PBE0-D4//rev-vdW-DF2 predicts that solid Y(C11H20NO2)3 (C11H20NO2 has SMILES COCCN=C(C)C=C([O-])C(C)(C)C) (molecular crystal, space group P-1, 2 formula units per primitive cell, hypothetical packing copied from the Er analogue) (remark: the same calculation in rev-vdW-DF2 missed its lab check on differences between like compounds) has a vibrationless sublimation energy Δ_subE at 0 K of 146.3 kJ/mol, a sublimation enthalpy at 298 K, estimated as the static lattice energy magnitude minus 2RT of 141.3 kJ/mol and a ΔE_disp (D4 part of the static sublimation energy) of 186.1 kJ/mol.
HSE06 on r2SCAN geometries gives an O atom (bonded to 2 In and 2 Ga; 3.41 Å from the defect) at interstitial H (charge +1; as a hydroxyl; nearest metals Ga at 2.5 Å, Zn at 2.6 Å, In at 2.7 Å, In at 2.9 Å and In at 3.1 Å) in non-crystalline In–Ga–Zn oxide with [In]:[Ga]:[Zn] = 3:1:1 (remark: such values missed their lab check; a learned potential made the glass) an electric quadrupole coupling constant C_Q of the O-17 nucleus of 1.14 MHz.
DFT (r2SCAN) gives Hf4Al3 [P6/mmm, #191] (structure optimized with r2SCAN) a (ρ₀λ)_a, constant mean free path of 34.6 ×10⁻¹⁶ Ω m², a ρλ along the c axis at constant λ of 12.6 ×10⁻¹⁶ Ω m² and a ρλ product (constant mean free path, from the direction-averaged conductivity) of 21.9 ×10⁻¹⁶ Ω m².
hybrid DFT (HSE06) gives an O vacancy (charge +1; the missing O was bonded to 2 In and 1 Ga; nearest metals In at 2.0 Å, Ga at 2.0 Å, In at 2.1 Å, Ga at 3.3 Å and Zn at 3.5 Å) in non-crystalline InGaZnO4 formed by cooling at 3 kelvin per picosecond (remark: not checked against measurements; a learned potential made the glass; it may ionize in a larger cell) a relative energy E_rel (zero at the mean of the two neighboring charge states, positive for a never-stable form) of 1.01 eV.
rev-vdW-DF2//r2SCAN+rVV10 gives the etch step (*O)3SiCl + HF(g) + H2O(g) → (*O)2SiClF + *OH + H2O(g) (HF breaking the Si-O back bond, with H2O as the proton's relay) on SiO2(101) surface in the α-cristobalite phase with a silanol number of 4.9 OH/nm² (single silanols) (supercell cross-section 1.63 nm²) (remark: r2SCAN+rVV10 missed its lab check on barriers; a better way to the gas may need less; a higher saddle may lie on the way; a lower path may exist) a maximum energy increase from any state to any later state along the reaction path, counting desorption of 1.62 eV.
PBE0-D3(BJ)//ωB97X-D3(BJ) gives gaseous Si(CH2Ph)F3 (name: (benzyl)trifluorosilane) (remark: not checked against measurements) a VIE of 8.99 eV and an IP_ad of 8.70 eV.
r2SCAN+rVV10 predicts that one Ar atom in a-SiCN:H with 21 at.% H (modeled as Si46N32C26H28) (remark: not checked against measurements; the glass is a bond-switching model) has a median E_a for permeation (highest transition state on the easiest route through the glass vs. the free gas, n = 5 cells) of 2.67 eV, an E_perm incl. ZPE (top of easiest path through the glass vs. free gas, median of 5 cells) of 2.70 eV, a median of E_TS − E_min for diffusion over 5 cells (TS: highest point of the easiest path through the glass, min: lowest-energy site) of 2.57 eV and a migration energy E_m including zero-point energy (highest point of the easiest path across the glass, relative to the most stable site, 5-cell median) of 2.58 eV.
scalar-relativistic r2SCAN predicts that the silver–tantalum neutral-atom pair in isolation (pair potential normalized to the Coulomb repulsion of the bare nuclei, lowest electronic state obtained) (remark: not checked against measurements) has a Coulomb screening function at an internuclear distance of 0.4 Å of 0.0624, a Coulomb screening function at an internuclear distance of 0.45 Å of 0.0485, a Coulomb screening function at an internuclear distance of 0.5 Å of 0.0380, a Coulomb screening function at an internuclear distance of 0.6 Å of 0.0245, a Coulomb screening function at an internuclear distance of 0.7 Å of 0.0163 and a Coulomb screening function at an internuclear distance of 0.8 Å of 0.0108.